DFT results

compound	symmetry	method	computed bandgap [eV]
C8H10	#61	HSEsol	6.89
cadmium zirconate (CdZrO3)	#148	HSE	4.75